Calculated properties

cubic Al8SbAs7 in F-43m, cubic, strontium dopant on an aluminum site, ordered-alloy host, Wyckoff position 16e, coordinated by 4 As atoms (mean bond length 2.48 Å), elemental reservoirs by hybrid DFT (HSE06) (remark: not checked against measurements) → formation energy ΔE_f with the Fermi level at the center of the bandgap 0.88 eV, thermodynamically stable charge state at E_F = E_VBM + E_g/2 -1 e, charge-state 0 formation energy (E_F at the VB maximum) 1.36 eV, charge-state -1 formation energy (E_F at the VB maximum) 1.72 eV
elementary step SiF4* → SiF3* + F* on the Cl-precovered (5.1 per nm²) Si-terminated IrSi(011) surface, axes b < a < c, lateral cell area: 1.57 nm² by RPBE//rev-vdW-DF2 (remark: not checked against measurements) → surface reaction energy ΔE, each adsorbate in its own cell 0.98 eV
a-GaZnO (Ga:Zn = 2:1), Zn atom (bonded to 4 O; 3.96 Å from the defect) at an O vacancy (charge 0; the missing O was bonded to 3 Ga; nearest metals Ga at 1.4 Å, Ga at 1.9 Å, Ga at 2.7 Å, Zn at 3.2 Å and Ga at 3.5 Å) by HSE06 on r2SCAN geometries (remark: such values missed their lab check; a learned potential made the glass; the sign means little, as η is near 1) → ⁶⁷Zn quadrupole coupling constant (C_Q) -17.3 MHz
diamond(111), with one H on each top C atom, after adsorbing 6.8 HF per nm², 0.88 nm² cell by r2SCAN+rVV10 (remark: a rebuilt layer, which a real surface needn't reach; this method missed its lab check on level shifts) → ΔV_vac relative to the unmodified surface, referenced to the bulk-like potential in the slab interior 0.94 eV
the reaction SiH3Cl* → SiH3* + Cl* on Si-terminated NiSi2(111) precovered with 5.2 CH2CHCH2 per nm², 1.15 nm² cell by r2SCAN+rVV10//rev-vdW-DF2 (remark: not checked against measurements; the surface itself rearranges; the layer has a lower arrangement that the search missed; the search may have missed a lower arrangement of the layer) → surface reaction energy ΔE, each adsorbate in its own cell -0.67 eV
adsorbate-free amorphous InGaZnO4, one impact of a neutral 35 eV Ar atom, incident along the normal, aimed at a point 0.1 Å from the middle of the widest gap between the top atoms, trajectory axis 1.13 Å from O sitting 1.8 Å below the top and 1.83 Å from Zn sitting 2.4 Å below the top, slab temperature 0 K, depth below the host's uppermost atom (above it counts as negative) by r2SCAN molecular dynamics (remark: one trajectory, not a mean; a learned potential made the glass) → kinetic energy of the target slab 1 fs into the simulation 0.00 eV, kinetic energy of the target slab 6 fs into the simulation 0.00 eV, kinetic energy of the target slab 11 fs into the simulation 0.04 eV, kinetic energy of the target slab 16.3 fs into the simulation 0.90 eV, kinetic energy of the target slab 22.1 fs into the simulation 5.24 eV, kinetic energy of the target slab 28.5 fs into the simulation 8.37 eV
Si(100)-(2×1) with one OH and one H coadsorbed on each dimer in a non-alternating arrangement along the row, C atom (bonded to 3 H and N; one of 8 alike) of intact adsorbed Zr(NMe2)4, coverage = 0.85/nm2 by PBEsol ΔSCF on r2SCAN+rVV10 geometries (remark: not checked against measurements; the surface is metastable, as it has a lower form; at best metastable, as a reacted form is lower) → ΔE_B(C 1s) referenced to the mean of 8 C atoms bonded to 3 H and N in gas-phase TDMAZ -1.35 eV
ferroelectric LiNbO3 in R3c, rhombohedral, cadmium dopant on a lithium site by DFT (r2SCAN) → number of unpaired electrons in the +1 charge state 0.0, number of unpaired electrons in the 0 charge state 1
polar orthorhombic ZrO2 (space group Pca2₁), in-plane lattice fixed to the polar phase's (101) plane at +1% biaxial strain, most stable orientation of this phase by DFT (r2SCAN) (remark: not checked against measurements) → shortest edge length of the pseudo-cubic unit cell 5.084 Å, intermediate-length cell edge in the pseudocubic setting 5.123 Å, longest pseudocubic lattice parameter 5.310 Å
α-cristobalite SiO2(101) surface with 4.9 single silanol groups per nm², band of the antisymmetric C-H stretch of CH3 bonded to Si (6 modes per cell) at the reacting site after the step Hf-O-H* + SiMe3(NMe2) → Hf-O-SiMe3* + HNMe2 (earlier: HfCl4 binds at O-H and loses Cl as HCl, then H2O replaces the grafted group's Cl with OH, releasing HCl (three times)), A_cell = 1.6 nm² by DFT (PBEsol) (remark: not checked against measurements; another conformer than in r2SCAN+rVV10; a dipole slope is far from the other methods'; the product may have lower forms) → infrared intensity I_⊥ (per cell, field perpendicular to the surface plane) 48 km/mol
H-decorated B_Si near the interface of SiO2 on Si(001), interface model 2, 2.8 Å deep in Si, measured from interface 1 by DFT (r2SCAN) (remark: one site in one model; includes a wider rearrangement of the stack; not checked against measurements) → passivation energy relative to H2 molecules (negative if exothermic) with the Fermi level at Si midgap 0.33 eV
rutile GeO2, cobalt dopant on a germanium site, charge -2, spin 3/2, about D2h symmetry, nucleus: O with 2 Ge at 1.81 Å and 1 Co at 2.01 Å, 2.01 Å from the atom with the most spin, mean of 4 alike by r2SCAN on HSE06 geometries → nuclear quadrupole coupling constant of ¹⁷O -7.03 MHz, spin-up minus spin-down electron count in the atom's Voronoi cell 0.048 electrons
perovskite BaTiO3/CaTiO3 (110) superlattice, 1+1 cation planes per period, relaxed cell, Amm2 (#38) by r2SCAN+rVV10 (remark: not checked against measurements; functionals give different forms of the perovskite cell) → O-projected weight of the valence band edge 0.99, Ti contribution to the conduction band minimum 0.95
amorphous SiO2 with an orthorhombic Hf0.5Zr0.5O2(100) overlayer, O vacancy (charge +2; 0.4 Å into the orthorhombic Hf0.5Zr0.5O2 from the interface; nearest its centre are O at 2.2 Å, O at 2.3 Å and O at 2.3 Å) in a stack by PBEsol on HSE06 geometries (remark: atoms' shifts narrowly missed their lab check; one small model of the interface; the alloy is an ordered stand-in) → initial-state O 1s binding energy shift due to the defect, for a single atom 3.5 Å from the defect centre 0.38 eV, initial-state Si 2p binding energy shift due to the defect, for a single atom 3.5 Å from the defect centre 0.38 eV, initial-state O 1s binding energy shift due to the defect, for a single atom 3.6 Å from the defect centre 0.27 eV, initial-state O 1s binding energy shift due to the defect, for a single atom 3.7 Å from the defect centre 0.34 eV, initial-state Si 2p binding energy shift due to the defect, for a single atom 3.8 Å from the defect centre 0.43 eV
reaction Ti(N(CH3)2)3Cp(NH)* → Ti(N(CH3)2)3(Cp)* + NH* on N/Ti-terminated TiN(100) by rev-vdW-DF2 (remark: this method missed its lab check; a much lower path may exist) → transition-state energy relative to the adsorbed reactant 1.96 eV
amorphous oxide with a metal composition of In:Ga:Zn = 3:1:1, O atom (neighbours Ga at 1.90 Å (which has 4 O), In at 2.15 Å (5 O), In at 2.32 Å (6 O), In at 2.32 Å (6 O); 2.04 Å from the defect) at an O vacancy (charge +2; the missing O was bonded to 2 In and 1 Ga; nearest metals Ga at 1.8 Å, In at 2.0 Å, In at 2.5 Å, In at 3.4 Å and Zn at 3.5 Å), broadened by 1 eV, energy scale aligned to the experimental peak of ZnO by r2SCAN with a full core hole (remark: not checked against measurements; a learned potential made the glass; includes a lasting rearrangement of the glass) → O K-edge absorption cross section at the 1st of 3 peaks 1.28 Mb, O K-edge XAS peak cross-section (peak 2 of 3) 0.79 Mb, O K-edge NEXAFS cross section at the 3rd of 3 maxima 0.35 Mb
CO on the (111) surface of rhodium precovered with 11.9 oxygen atoms per nm², lateral cell area: 1.01 nm² by RPBE//rev-vdW-DF2 (remark: the same calculation in rev-vdW-DF2 missed its lab check on clean surfaces) → adsorption energy E_ads (negative = bound) -1.04 eV, change in adsorption energy relative to the clean surface (positive = weaker binding) 0.55 eV
wurtzite AlN in P6_3mc, hexagonal, magnesium dopant on an aluminum site paired with a scandium dopant on an aluminum site, charge 0, spin 1/2, about Cs symmetry, nucleus: Mg with 4 N at 1.99 to 2.21 Å, part of the defect, 2.21 Å from the atom with the most spin by hybrid DFT (HSE06) (remark: the isotropic part lacks core polarization) → ²⁵Mg HFC principal component A_ii (smallest in magnitude) 5.76 MHz, ²⁵Mg HFC principal component A_ii (middle in magnitude) 11.1 MHz, principal value of A(²⁵Mg) with the greatest magnitude 11.1 MHz
a-GaZnO (Ga:Zn = 1:5), O atom (neighbours Zn at 1.92 Å (which has 3 O), Zn at 1.95 Å (4 O), Zn at 2.01 Å (4 O), Zn at 2.20 Å (4 O)), defect-free quenched configuration #2, spectral broadening 1 eV, measured ZnO peak used as the energy calibration standard by LAK with a full core hole on r2SCAN geometries (remark: such values missed their lab check; a learned potential made the glass) → rising-edge energy at 0.25 Mb in the O K-edge absorption spectrum 531.69 eV, spectral centroid E_c of the oxygen K-edge absorption in the range 528 to 548 eV 538.33 eV, X-ray absorption peak energy E_p (O K edge, 1st of 3 peaks) 532.8 eV, O K-edge absorption peak energy (2nd of 3 peaks) 536.9 eV, O K-edge XAS peak energy E_peak (3rd of 3) 542.0 eV
dissociation of adsorbed CH2CH into adsorbed C2H2 and H on the Co/Si-terminated CoSi2(110) surface by harmonic transition-state theory on rev-vdW-DF2 (remark: this method missed its lab check on barriers) → log10 of the rate constant of the forward reaction in s⁻¹ at 200 °C 6.2, log10 of the rate constant of the forward reaction in s⁻¹ at 300 °C 7.3, log10 of the rate constant of the forward reaction in s⁻¹ at 400 °C 8.2, log10 of the backward rate constant in site⁻¹ s⁻¹ at 300 °C and unit coverages 7.7
the aqueous conversion of [Sn(C2H7O7P2)(H2O)4]⁺ (roughly square pyramidal, singlet, ligand bound by 1 phosphoryl O, protonated at alcohol O and phosphoryl O ×3) to [Sn(C2H7O7P2)(H2O)2]⁺ (seesaw, singlet, ligand bound by 2 phosphoryl O, protonated at alcohol O and phosphoryl O ×3), balanced by liquid water; ligand, in any protonation state: 1-hydroxyethane-1,1-diphosphonate by ωB97M-V/SMD//B3LYP-D4 with no outer waters (remark: not checked against measurements) → standard Gibbs energy change at 25 °C -14.9 kJ mol⁻¹
NbN in Fm-3m, under a constant hydrostatic pressure of 8 GPa, in tension along [111], other stresses relaxed, stress and strain counted from the hydrostatic state by DFT (r2SCAN) (remark: in r2SCAN the structure is unstable, or nearly so, even before it's strained) → true stress at 11.2% elongation 19.6 GPa, true stress at 12.5% elongation 20.9 GPa, true stress at 15% elongation 26.4 GPa, true stress at 17.5% elongation 33.9 GPa, true stress at 20% elongation 42.3 GPa, true stress at 22.5% elongation 51.2 GPa
beta-Si3N4 in P63/m, C on Si's site next to Ge on Si's site, net spin 1 μB at charge +1 and 0 μB at charge 0, in a metastable form at charge 0 by HISS + one-dimensional multiphonon theory with HSE06 coupling (remark: one vibration describes it poorly; from an extrapolated curve; such values missed their lab check badly, and real capture can be far faster) → direct non-radiative multiphonon capture cross-section for holes at 300 K, defect initially in charge state 0 2.1e-16 cm²
a single Ru adatom on Ag(111) under 1.5% of biaxial compression by DFT (PBEsol) (remark: not checked against measurements) → ΔE_hop, easy direction 0.026 eV
polar orthorhombic (Pca21) HfO2 with Y on 12.5% of the cation sites and compensating vacancies on 3.12% of the O sites, clamped to the polar phase's (001) plane at 0% biaxial strain, in its own lowest orientation, one quasi-random Hf28Y4O62 cell by HSE06 on r2SCAN+rVV10 geometries (remark: not checked against measurements) → theoretical energy band gap (counting any defect levels) 5.43 eV
the reaction SiH2Cl2* → SiHCl2* + H* on Si-terminated tetragonal WSi2(112) precovered with 6.4 Br per nm², 1.24 nm² cell by RPBE//rev-vdW-DF2 (remark: the surface itself rearranges; an adsorbed state may be short-lived; the layer has a lower arrangement that the search missed; the barrier may be too high, as the path starts above the reactants' lowest state; the layer rearranges into a higher form than its reference, and a lower one may exist; the reactant is unbound in this method, so this means little) → transition-state energy relative to the adsorbed reactant 2.38 eV
C-type Y2O3, hafnium dopant on an yttrium site paired with a nitrogen dopant on an oxygen site, charge +1, spin 1/2, on the Y site with 6 O at a mean 2.28 Å, about C1 symmetry, nucleus: O with 4 Y at 2.21 to 2.34 Å, 4.66 Å from the atom with the most spin by DD-PBE0 on HSE06 geometries → isotropic hyperfine interaction with the oxygen-17 nucleus -4.93 MHz, ¹⁷O dipolar hyperfine coupling T (A∥ = a_iso + 2T) -2.07 MHz, nuclear quadrupole coupling constant of ¹⁷O -0.83 MHz, spin-up minus spin-down electron count in the atom's Voronoi cell 0.011 electrons
Ge(111) with every top Ge atom bearing a single F, etch step (*Ge)GeF3 + Cl2(g) → *GeCl + GeClF3(g) (Cl2 breaking the last Ge-Ge back bond; once the site has reacted with 2 F2), A = 1.25 nm² per surface cell by rev-vdW-DF2//r2SCAN+rVV10 (remark: not checked against measurements; an adsorbed atom starts beneath the surface) → overall reaction energy, separated reactants to separated products -2.18 eV
a-InZnO (In:Zn = 1:2), In atom (bonded to 6 O; 2.56 Å from the defect) at interstitial H (charge -1; as a hydroxyl; nearest metals Zn at 2.3 Å, Zn at 2.5 Å, In at 2.6 Å, In at 2.6 Å and In at 2.8 Å) by HSE06 on r2SCAN geometries (remark: such values missed their lab check, which had only other elements; a learned potential made the glass; it may ionize in a larger cell; metals trap two of the electrons, and in HSE06 such forms are almost never as stable as charge +1; includes a lasting rearrangement of the glass) → quadrupole coupling constant C_Q of ¹¹⁵In 71 MHz
thermal ALD of ZrSi2 on Si-terminated ZrSi2(021) (axes c < a < b) from Zr(N(CH3)2)3Cp, then SiH4, then H2, doses: 10 Pa for 2 s then 100 Pa for 10 s then 100 Pa for 10 s, with 5 s purges by a mean-field microkinetic model on optB88-vdW//rev-vdW-DF2 (worse than guessing on published processes) (remark: this model missed its lab check; the model has no sink for the precursor's carbon, so any that stays limits growth; no growth of ZrSi2, with solid SiC favoured; that may be false, as this functional puts deposition too far uphill) → net Si GPC at 200 °C 0.00 atoms/nm², net Zr GPC at 200 °C 0.00 atoms/nm², net Si GPC at 400 °C 0.027 atoms/nm², net Zr GPC at 400 °C 0.013 atoms/nm²
adlayer of iPr-dad on Ni/Si-terminated NiSi(010) (axes b < a < c), 1.73 nm² cell, iPr-dad: 1,4-diisopropyl-1,4-diazabutadiene by rev-vdW-DF2 (remark: the surface itself rearranges; a forced packing, past saturation) → eΦ at an adsorbate coverage of 3.5 per nm² 3.13 eV, average Bader charge per adsorbate at a coverage of 3.5 nm⁻² -1.26 e
reaction Al(iPr-amd)Cl* → AlCl* + iPr-amd* on Al-terminated NiAl(100), iPr-amd: N,N'-diisopropylacetamidinate by r2SCAN+rVV10//rev-vdW-DF2 (remark: the same calculation in rev-vdW-DF2 missed its lab check; DFT didn't follow the whole path) → transition-state energy relative to the adsorbed reactant 1.18 eV